Simulation summary

compound, symmetry, system, method, remark, result
(010) YF3 surface, -, "ligand transfer F* + HCl → Cl* + HF, which hands Cl to a top Y atom (originally bonded to 8 F), 1.66 nm² cell", r2SCAN+rVV10, -, Bader charge on the reacting Y atom in the transition state 2.42 e; Bader charge on the reacting F atom in the transition state -0.76 e; Bader charge on the reacting H atom in the transition state 0.63 e; Bader charge on the reacting Cl atom in the transition state -0.66 e
zircon-type hafnium orthosilicate, -, "vacancy-P pair (V_Hf–P_Si), charge 0, spin 1/2, about C1 symmetry, nucleus: Hf with 8 O at 1.97 to 2.36 Å, 2.36 Å from the atom with the most spin", r2SCAN on HSE06 geometries, this charge is never the stable one; the isotropic part lacks core polarization, isotropic component of the ¹⁷⁷Hf hyperfine tensor -12.0 MHz; axial part (A∥ − A_iso)/2 of the ¹⁷⁷Hf hyperfine tensor -0.54 MHz
HZO, "Cmmm, no. 65", Ce substituting for Hf (Ce_Hf), HSE, less sure for a partly filled d or f shell; the host's gap may be too narrow; not checked against measurements, (0/-1) defect level above the top of the valence band 3.35 eV; (0/-1) defect level below the bottom of the conduction band 2.01 eV
amorphous gallium-zinc oxide (1:1 Ga:Zn), -, "O atom (bonded to 3 Ga at 1.88 to 1.90 Å), defect-free, quenched sample 3", r²SCAN, such values missed their lab check; a learned potential made the glass, ¹⁷O quadrupolar coupling constant C_Q 5.30 MHz; electric-field-gradient (EFG) asymmetry η 0.24
"(0001)-oriented α-Al2O3 with a hydroxylated surface, 15.3 bridge-bonded OH per nm²", -, "reaction O-H* + O-SiH2(NEt2)* → (O)2SiH2* + HNEt2 (later ligand exchange; following O-H* + SiH2(NEt2)2 → O-SiH2(NEt2)* + HNEt2; the grafted Si is bonded to one O of the surface), 1.37 nm² cell", r2SCAN+rVV10, not checked against measurements, reaction energy to separated products at the most favorable site found 0.46 eV
amorphous indium-gallium oxide (2:1 In:Ga), -, "O atom (bonded to 2 In and 1 Ga; 2.50 Å from the defect) at an O vacancy (charge +2; the missing O was bonded to 4 In; nearest metals In at 2.2 Å, In at 2.3 Å, In at 2.3 Å, In at 2.5 Å and In at 3.6 Å)", r²SCAN, "not checked against measurements; a learned potential made the glass; without the cell's charged background, about 0.2 eV higher per unit of positive charge; with the core hole its sign may differ", initial-state ΔBE(O 1s) vs. the O mean in the defect-free film -0.19 eV; initial-state O 1s core-level shift (CLS) from the same atom's binding energy in the pristine structure 0.52 eV
gaseous Ru(acac)(CO)2, -, name: (acetylacetonato)dicarbonylruthenium, G0W0@ωB97X-D3(BJ)//ωB97X-D3(BJ), not checked against measurements, "electron binding energy of occupied level 25, numbered downward from the highest with degenerate levels taken together 18.6 eV; electron binding energy of occupied level 26, numbered downward from the highest with degenerate levels taken together 18.9 eV; electron binding energy of occupied level 27, numbered downward from the highest with degenerate levels taken together 19.4 eV; electron binding energy of occupied level 28, numbered downward from the highest with degenerate levels taken together 22.7 eV; electron binding energy of occupied level 29, numbered downward from the highest with degenerate levels taken together 24.0 eV; electron binding energy of occupied level 30, numbered downward from the highest with degenerate levels taken together 24.7 eV"
gallium(III) arsenide, -, "Cr substituting for Ga (Cr_Ga), charge -1, spin 2, about Cs symmetry, nucleus: Ga with 4 As at 2.41 to 2.46 Å, 4.07 Å from the atom with the most spin, mean of 2 alike", HSE, -, local spin population from Voronoi analysis 0.014 electrons; l = 0 projected spin population in the atom's PAW sphere 0.006 electrons; atomic p spin population ρ_p (PAW sphere) 0.005 electrons; d-orbital spin population in the atom's PAW sphere 0.001 electrons
clean a-HfO2 slab, -, "C atom (in C5H7O2; bonded to H and 2 C) of reacted acetylacetone (enol) (split into C5H7O2 (on Hf) and H (on O)), coverage 0.84 per nm²", HSE06 ΔSCF on r2SCAN+rVV10 geometries, "not checked against measurements; one small patch, and a learned potential made the glass; other products may be lower", C 1s core-level shift (CLS) referenced to the C with H and 2 C as bonded neighbors in an isolated Hacac molecule 0.20 eV
Si–N bond cleavage by aqueous H2PO4⁻ in the silicon nitride cluster model Si(OH)F2-NHSiH3, -, "3 further explicit waters, etchant at 1 mol/L, associative path", r2SCAN-D4/SMD//B3LYP-D4, this method missed its lab check, Gibbs energy ΔG of the post-reactive complex relative to the reactants at infinite separation (25 °C) -31.5 kJ/mol
gas-phase dissociative ionization e⁻ + SeCl(NMe2) → SeCl + NMe2⁺ (rearranged) + 2 e⁻, -, -, PBE0-D3(BJ)//ωB97X-D3(BJ), not checked against measurements, "E_th (thermochemical, 0 K) 8.16 eV"
β-Si3N4(0001) with 6.0 NH2 and 6.0 NH per nm², -, "surface N atom (bonded to 3 H and Si; donating an H bond to N, donating 2 H bonds to O; level with the adsorbate-free surface's top heavy atom) beside reacted trifluoroacetylacetone (enol) (split into C5H4F3O2 (with no bond to the surface) and H (on N)), coverage 0.67 per nm²", r2SCAN on r2SCAN+rVV10 geometries, other products may be lower, Bader charge on N in the ground state -1.58 e; Bader charge of N with the core hole (hole charge included) -1.50 e
cobalt monosilicide, "P213, no. 198", "B randomly substituted for Si, 6.2 per 100 lattice sites, or 12% of the Si sites, begun with parallel moments", GGA-PBEsol, -, density 6.87 g/cm^3; volume dilatation referred to a perfect lattice of as many sites (uncertain by no less than 0.5 percentage points) -2.9 %
α-cristobalite SiO2(101) with 4.9 Q³ silanols/nm², -, "C atom (bonded to H, O and 2 C) of intact adsorbed InMe2(OiPr), coverage 0.61 per nm²", HSE06 ΔSCF on r2SCAN+rVV10 geometries, "its lab check passed, but had no case like this; at best metastable, as a reacted form is lower", "E_B(C 1s) (adsorbate-free surface E_vac = 0, calibrated to one experimental line) 291.85 eV"
rutile magnesium fluoride, -, interstitial W atom (W_i), r²SCAN, the spin is unsure; a lower state may be missing, no. of unpaired electrons for defect charge +5 1; no. of unpaired electrons for defect charge +4 2; no. of unpaired electrons for defect charge +3 3; no. of unpaired electrons for defect charge +2 2; no. of unpaired electrons for defect charge +1 1; no. of unpaired electrons for defect charge 0 2
"aqueous cleavage of the Si-O bond of Si-OH at a corner of the cube Si8O12, whose other corners bear H (a cluster model of SiO2) by F⁻", -, "3 further explicit waters, etchant at 1 mol/L, associative path", ωB97M-V/SMD//B3LYP-D4, this method missed its lab check; the change with temperature is unreliable, Gibbs free energy of activation ΔG‡ at 80 °C for the greatest climb from the reactants or any previously reached minimum 121.8 kJ/mol; log10(k_Eyring/s⁻¹) per bond at 80 °C with 1 mol/L etchant -5.2
Al-doped wurtzite ZnO with Al on 4.17% of cation sites and charge-compensating vacancies on 2.08% of cation sites, -, "stress-free, one quasi-random Zn45Al2O48 cell", HSE, not checked against measurements, "longitudinal bulk acoustic wave velocity along the c axis, open circuit 6.40 km/s"
amorphous InGaZnO4 slab bearing 6.9 OH per square nanometer of surface, -, "band of the skeletal bend at N bonded to two C and Si (mixed with the torsion of CH3 bonded to C; skeletal bend at CH2 bonded to C and N; the lower in wavenumber of 2 such; one mode per cell) at the reacting site before the step O-H* + O-SiH2(NEt2)* → (O)2SiH2* + HNEt2 (earlier: SiH2(NEt2)2 binds at O-H and loses NEt2 as HNEt2), 1.2 nm² cell", r2SCAN+rVV10, "such values missed their lab check in r2SCAN+rVV10; one small patch, and a learned potential made the glass", harm. freq. 309 cm-1; harmonic frequency with H replaced by D 260 cm-1
clean Ru(0001) surface, -, "band of the rock of CH3 bonded to Ru and Si (mixed with the rock of CH3 bonded to Si; the 3rd highest in wavenumber of 3 such; 3 modes per cell) at the reacting site after the step SiHMe3 → SiMe3* + H*, 1.0 nm² cell", GGA-PBEsol, such values missed their lab check in r2SCAN+rVV10; the product may have lower forms, intensity-weighted mean harmonic frequency 685 cm-1
a-InGaZnO (In:Ga:Zn = 5:1:3), -, "In atom (bonded to 5 O; 2.75 Å from the defect) at interstitial H (charge +1; as a hydroxyl; nearest metals Zn at 2.3 Å, Zn at 2.4 Å, Zn at 2.6 Å, In at 2.8 Å and Zn at 3.0 Å)", r²SCAN, "not checked against measurements; a learned potential made the glass; without the cell's charged background, about 0.2 eV higher per unit of positive charge; with the core hole its sign may differ", initial-state ΔBE(In 1s) vs. the In mean in the defect-free film 0.27 eV; initial-state In 1s core-level shift (CLS) from the same atom's binding energy in the pristine structure 0.20 eV
a-InGaZnO (In:Ga:Zn = 3:2:1), -, "O atom (bonded to 2 Ga and 1 Zn at 1.83 to 2.04 Å), defect-free, quenched sample 7", r²SCAN, such values missed their lab check; a learned potential made the glass, ¹⁷O quadrupolar coupling constant C_Q 5.47 MHz; electric-field-gradient (EFG) asymmetry η 0.73
SiH3SiH2 on the Si-terminated IrSi(011) surface (axes b < a < c) with a precoverage of 8.9 Cl per nm², -, 1.57 nm² cell, optB88-vdW//rev-vdW-DF2, the same calculation in rev-vdW-DF2 missed its lab check on clean surfaces; an adsorbate has partly split, adsorption energy penalty vs. the clean surface (positive = weaker binding) 0.83 eV
niobium phosphide, "I41md, no. 109", "substrate-free layer, 0.66 nm thick, parallel to the (112) plane, 6 atomic layers, unlike faces with the top one Nb-terminated, with 3.4 N atoms/nm² adsorbed in an ordered layer on the top face, 300 K, current along [11-1]", RPBE on rescaled r2SCAN geometries, not checked against measurements; functionals differ widely on its moments; very sensitive to the Fermi level, ballistic conductance per unit width 1.86 G₀/nm; ballistic conductance normalised to cross-sectional area 0.218 ×10¹⁵ S/m²; ballistic conductance per area normalized to the bulk value 5.92; electrical conductivity normalized to the bulk value for the same constant relaxation time 2.96; fraction of the adsorbate-free film's ballistic conductance along the same lattice direction 0.551
gas-phase ion-pair formation e⁻ + GeCl2(NHMe2) → GeCl2⁻ + HNMe2⁺ + e⁻, -, -, CCSD(T)//ωB97X-D3(BJ), not checked against measurements, "E_th (thermochemical, 0 K) 8.06 eV"